Calculated properties

formula & space group & case & method & result \\
\hline
Ir5Mn & Pm & at 4 GPa & DFT-PBEsol & electronic DOS in a window of about ±0.2 eV centered on the Fermi energy 1.061 states/eV per atom; spin polarization near EF 21.03 %; maximum spin magnetic moment on a single atom 1.855 μB \\
CsMoSeO6 & P312 & on the lattice of CsMoTeO6 & SCAN & electronic DOS in a window of about ±0.2 eV centered on the Fermi energy 0.169 states/eV per atom \\
Ru2NiGeSi2 & P4/mmm & - & DFT (r2SCAN) & electronic DOS in a window of about ±0.2 eV centered on the Fermi energy 0.316 states/eV per atom; Hill-averaged shear modulus GH 83.23 GPa; VRH-averaged elastic modulus E 223.6 GPa; C11 379.6 GPa; C12 153.6 GPa; C13 167.3 GPa \\
Pd2Pt4Ge3 & Amm2 & - & r2SCAN+rVV10 & electronic DOS in a window of about ±0.2 eV centered on the Fermi energy 0.220 states/eV per atom \\
Mg5Lu & P4/mmm & - & rSCAN & electronic DOS in a window of about ±0.2 eV centered on the Fermi energy 0.411 states/eV per atom \\
Mn2PdNi6 & C2/m & - & LDA (VWN) & electronic DOS in a window of about ±0.2 eV centered on the Fermi energy 1.548 states/eV per atom; spin polarization near EF -10.54 %; maximum spin magnetic moment on a single atom 3.171 μB \\
NpTe & Fm-3m & - & DFT (LDA) & electronic DOS in a window of about ±0.2 eV centered on the Fermi energy 4.515 states/eV per atom; ⟨vF⟩ 0.766 10⁵ m/s; spin polarization near EF 88.95 %; Hill-averaged shear modulus GH 31.69 GPa; VRH-averaged elastic modulus E 83.20 GPa; C11 219.8 GPa \\
Fe4STe3 & P4mm & biaxially strained by +3% in the (001) plane & rev-vdW-DF2 & electronic DOS in a window of about ±0.2 eV centered on the Fermi energy 0.785 states/eV per atom; spin polarization near EF 9.05 %; maximum spin magnetic moment on a single atom 1.906 μB; magnetocrystalline anisotropy per atom (positive favours an easy axis over an easy plane) 0.066 meV per atom; magnetocrystalline anisotropy energy density (positive for an easy axis) 0.509 MJ/m³; M_orb for the most magnetic atomic species 0.046 μB \\
Mg2ScAs2 & P-3m1 & biaxially strained by -3% in the (10-10) plane & HSE06+D3(BJ) & electronic DOS in a window of about ±0.2 eV centered on the Fermi energy 0.346 states/eV per atom; strain energy 12.90 meV per atom; mean in-plane stress (negative in compression) -3.746 GPa \\
Ta3Ru4Zn & R-3m & - & DFT-PBEsol & electronic DOS in a window of about ±0.2 eV centered on the Fermi energy 0.534 states/eV per atom \\
PuGa2 & P6/mmm & biaxially strained by +2.25% in the (11-20) plane & mTASK & electronic DOS in a window of about ±0.2 eV centered on the Fermi energy 0.919 states/eV per atom; ⟨vF⟩ 2.367 10⁵ m/s; spin polarization near EF 62.64 %; maximum spin magnetic moment on a single atom 5.650 μB \\
Hf2MgC & Cmcm & at the lattice parameters of Hf2ZnC & DFT-PBEsol & electronic DOS in a window of about ±0.2 eV centered on the Fermi energy 0.525 states/eV per atom \\
Zr6FeSb2 & P-62m & - & DFT (r2SCAN) & electronic DOS in a window of about ±0.2 eV centered on the Fermi energy 0.952 states/eV per atom; Hill-averaged shear modulus GH 65.19 GPa; VRH-averaged elastic modulus E 165.7 GPa; C11 205.5 GPa; C12 91.94 GPa; C13 76.32 GPa \\
Ba2CaN2 & I4/mmm & - & rSCAN & electronic DOS in a window of about ±0.2 eV centered on the Fermi energy 0.841 states/eV per atom \\
Ca2Pt & Fm-3m & - & DFT-PBEsol & electronic DOS in a window of about ±0.2 eV centered on the Fermi energy 0.253 states/eV per atom; ⟨vF⟩ 4.417 10⁵ m/s \\
WMoPd4 & P4/mmm & - & PBEsol+SOC & electronic DOS in a window of about ±0.2 eV centered on the Fermi energy 0.761 states/eV per atom \\
Ti4AuAsO2 & P-6m2 & - & vdW-DF-cx & electronic DOS in a window of about ±0.2 eV centered on the Fermi energy 0.469 states/eV per atom \\
SrIr2P2 & I4/mmm & - & DFT-PBEsol & electronic DOS in a window of about ±0.2 eV centered on the Fermi energy 0.383 states/eV per atom \\
Co2InAg3Ru4 & Amm2 & - & r2SCAN+rVV10 & electronic DOS in a window of about ±0.2 eV centered on the Fermi energy 0.656 states/eV per atom; spin polarization near EF -14.83 %; maximum spin magnetic moment on a single atom 2.154 μB \\
FeRh4AuGa2 & P4/mmm & biaxially strained by -1.5% in the (001) plane & hybrid DFT (HSE06) & electronic DOS in a window of about ±0.2 eV centered on the Fermi energy 0.408 states/eV per atom; spin polarization near EF -17.62 %; maximum spin magnetic moment on a single atom 3.631 μB \\
Mn8Al & I4/mmm & - & DFT-PBEsol & electronic DOS in a window of about ±0.2 eV centered on the Fermi energy 1.476 states/eV per atom; spin polarization near EF 52.17 %; maximum spin magnetic moment on a single atom 1.319 μB \\
Ba2BiVN4 & P4mm & - & MS2 & electronic DOS in a window of about ±0.2 eV centered on the Fermi energy 0.163 states/eV per atom \\
MnCo2Pb & Fm-3m & uniaxially strained by -0.75% along [001] & MS-B86bl & electronic DOS in a window of about ±0.2 eV centered on the Fermi energy 0.557 states/eV per atom; ⟨vF⟩ 4.224 10⁵ m/s; spin polarization near EF 6.02 %; maximum spin magnetic moment on a single atom 3.494 μB; strain energy 0.302 meV per atom; uniaxial stress σ (positive in tension) -0.926 GPa \\
HfPdNi2Si4 & Pm & uniaxial ε_[001] = +2.4%, ε⊥ = 0 & DFT-PBEsol & electronic DOS in a window of about ±0.2 eV centered on the Fermi energy 0.456 states/eV per atom; strain energy 3.704 meV per atom; uniaxial stress σ (positive in tension) 3.630 GPa \\